DFT results

According to DFT (r2SCAN), a Zn atom (bonded to 5 O; 3.65 Å from the defect) at an O vacancy (charge 0; the missing O was bonded to 2 Ga and 2 Zn; nearest metals Ga at 1.5 Å, Ga at 1.6 Å, Zn at 2.5 Å, Zn at 3.3 Å and Zn at 3.6 Å) in a-InGaZnO₄ at a low density of 5.24 g/cm³ (remark: not checked against measurements; a learned potential made the glass; with the core hole its sign may differ) has an initial-state Zn 1s core-level binding energy shift relative to the Zn average in the defect-free film of -0.53 eV and a change in the atom's initial-state Zn 1s binding energy on introducing the defect of -0.20 eV.